Computed values

Ag3Ga3SiSe8 [P-4] was studied in r2SCAN + spin-orbit coupling, where its Seebeck coefficient S (undoped, DOS scattering, 900 K) equals -780 uV/K.
Cs2Pt [P63/mmc] was studied in r2SCAN + spin-orbit coupling (remark: The undoped crystal's own electrons and holes change the coefficient by 10 μV/K or more up to 10¹⁸ per cm³ at 900 K, and the second set's often at heavier doping and lower temperature too. Those values hang on the gap, and on giving electrons and holes the same relaxation time. HSE06 gives these bands a gap of 2.17 eV; The holes are so heavy that they may hop rather than move in bands, which the calculation assumes), where its Seebeck coefficient S (undoped, DOS scattering, 900 K) equals -930 uV/K.